{"formula": "otherwise H-covered Si(001)-2×1, with its top layer of Ge", "case": "reaction SnH2* → Sn* + H2(g) (elimination from an adsorbed fragment; the group's H leaves with one of its own H atoms) bridging neighbouring atoms of two dimers in one row (Ge and Ge), 2.36 nm² cell", "xc": "transition-state theory on HSE06-D3(BJ)//r2SCAN+rVV10 with a ωB97M-V cluster correction", "remark": "not checked against measurements", "log10 of the rate constant of crossing the barrier in s⁻¹ (400 °C)": 0.2, "log10 of the rate constant of crossing the barrier in s⁻¹ (600 °C)": 3.2, "log10 of the rate constant of crossing the barrier in s⁻¹ (800 °C)": 5.2, "log10 of the rate constant of crossing the barrier in s⁻¹ (1000 °C)": 6.5}
{"formula": "H-terminated Si(110)", "case": "reaction SiCl2(g) + H* → SiHCl2* (insertion in a surface bond) at a surface Si atom, 1.25 nm² slab cell", "xc": "transition-state theory on r2SCAN+rVV10", "remark": "not checked against measurements", "log10 of the rate constant of crossing the barrier in s⁻¹ (from the adsorbed state, 800 °C)": 9.6, "log10 of the rate constant of crossing the barrier in s⁻¹ (from the adsorbed state, 1000 °C)": 10.0}
{"formula": "hydroxylated α-cristobalite SiO2(101) with 4.9 single silanols per nm²", "case": "reaction O-Hf(C5H5)(OH)2* + H2O → O-Hf(OH)3* + CpH (co-reactant's ligand exchange; following O-H* + HfCp(NMe2)3 → O-Hf(C5H5)(NMe2)2* + HNMe2 and then O-Hf(C5H5)(NMe2)2* + H2O → O-Hf(C5H5)(NMe2)(OH)* + HNMe2 and then O-Hf(C5H5)(NMe2)(OH)* + H2O → O-Hf(C5H5)(OH)2* + HNMe2; the grafted Hf is bonded to one O of the surface), 1.63 nm² slab cell", "xc": "transition-state theory on RPBE//r2SCAN+rVV10", "remark": "r2SCAN+rVV10 missed its lab check on barriers; a higher saddle may lie on the way", "log10 of the rate constant of crossing the barrier in s⁻¹ (from the adsorbed state, 300 °C)": 2.7, "log10 of the rate constant of crossing the barrier in s⁻¹ (from the adsorbed state, 400 °C)": 4.2}